Simulation summary

Crystal, Space group, Functional, Remark, Result, measured
MgHgS2, "Pmc2_1, #26", r2SCAN meta-GGA, -, highest phonon frequency 387 cm-1; highest longitudinal phonon frequency at gamma 385 cm-1; mean phonon frequency 196 cm-1; Debye temperature of the mean phonon frequency 376 K; widest phonon gap 19 cm-1; zero point energy 36.5 meV/atom, -
Ca3Zn2P4, C2/m, r2SCAN meta-GGA, "may be too low, without LO-TO splitting", highest phonon frequency 429 cm-1, -
Cs2NaAgF6, "Fm-3m, #225", r2SCAN meta-GGA, -, highest phonon frequency 453 cm-1; highest longitudinal phonon frequency at gamma 444 cm-1; mean phonon frequency 192 cm-1; Debye temperature of the mean phonon frequency 367 K; widest phonon gap 108 cm-1; zero point energy 35.6 meV/atom, -
NaZr2(PO4)3, R-3c, r2SCAN meta-GGA, -, highest phonon frequency 1239 cm-1; highest longitudinal phonon frequency at gamma 1239 cm-1; mean phonon frequency 475 cm-1; Debye temperature of the mean phonon frequency 911 K; widest phonon gap 340 cm-1; zero point energy 88.3 meV/atom, -
CaLa4Si3O13, "P6_3, #173", r2SCAN meta-GGA, -, highest phonon frequency 1014 cm-1; mean phonon frequency 395 cm-1; Debye temperature of the mean phonon frequency 758 K; widest phonon gap 281 cm-1; zero point energy 73.5 meV/atom; isochoric specific heat at 298 K 0.431 J/(g K), -
hexagonal Ga2S3, P61, r2SCAN meta-GGA, -, highest phonon frequency 427 cm-1; highest longitudinal phonon frequency at gamma 427 cm-1; mean phonon frequency 229 cm-1; Debye temperature of the mean phonon frequency 439 K; widest phonon gap 52 cm-1; zero point energy 42.6 meV/atom, "Ga2S3 (γ, F-43m): zone-centre LO phonon 10.8 THz (298 K, infrared reflectivity)"
YFe3, "P6_3/mmc, #194", r2SCAN meta-GGA, -, highest phonon frequency 287 cm-1; mean phonon frequency 170 cm-1; Debye temperature of the mean phonon frequency 326 K; widest phonon gap 27 cm-1; zero point energy 31.6 meV/atom; isochoric specific heat at 298 K 0.366 J/(g K), -
Cr3(PO4)2, "P2_1/c, #14", r2SCAN+U, -, highest phonon frequency 1194 cm-1; mean phonon frequency 469 cm-1; Debye temperature of the mean phonon frequency 900 K; widest phonon gap 274 cm-1; zero point energy 87.2 meV/atom; isochoric specific heat at 298 K 0.627 J/(g K), -
AlSbSe4, "C2/m, #12", r2SCAN+rVV10, "may be too low, without LO-TO splitting", highest phonon frequency 337 cm-1, -
MgTa2O6, "Pbcn, #60", r2SCAN meta-GGA, -, highest phonon frequency 914 cm-1; mean phonon frequency 392 cm-1; Debye temperature of the mean phonon frequency 753 K; widest phonon gap 0 cm-1; zero point energy 73.0 meV/atom; isochoric specific heat at 298 K 0.342 J/(g K), -
BaY2PtO5, "P4/mbm, #127", r2SCAN meta-GGA, -, highest phonon frequency 739 cm-1; mean phonon frequency 285 cm-1; Debye temperature of the mean phonon frequency 547 K; widest phonon gap 120 cm-1; zero point energy 53.0 meV/atom; isochoric specific heat at 298 K 0.316 J/(g K), -
Mg2HgZnS4, I-42m, r2SCAN meta-GGA, -, highest phonon frequency 399 cm-1; highest longitudinal phonon frequency at gamma 398 cm-1; mean phonon frequency 214 cm-1; Debye temperature of the mean phonon frequency 411 K; widest phonon gap 18 cm-1; zero point energy 39.8 meV/atom, -
K2Pb(OH)6, "R-3, #148", r2SCAN meta-GGA, -, highest phonon frequency 3522 cm-1; highest longitudinal phonon frequency at gamma 3521 cm-1; mean phonon frequency 835 cm-1; Debye temperature of the mean phonon frequency 1602 K; widest phonon gap 2307 cm-1; zero point energy 155.3 meV/atom, -
Na2CdTeS, P3m1, r2SCAN+rVV10, -, highest phonon frequency 291 cm-1; highest longitudinal phonon frequency at gamma 291 cm-1; mean phonon frequency 140 cm-1; Debye temperature of the mean phonon frequency 269 K; widest phonon gap 6 cm-1; zero point energy 26.1 meV/atom, -
CaMnRuO6, "P312, #149", r2SCAN+U, "may be too low, without LO-TO splitting", highest phonon frequency 706 cm-1, -
Ag2SeO3, "P2_1/c, #14", r2SCAN meta-GGA, -, highest phonon frequency 765 cm-1; highest longitudinal phonon frequency at gamma 757 cm-1; mean phonon frequency 255 cm-1; Debye temperature of the mean phonon frequency 489 K; widest phonon gap 196 cm-1; zero point energy 47.4 meV/atom, -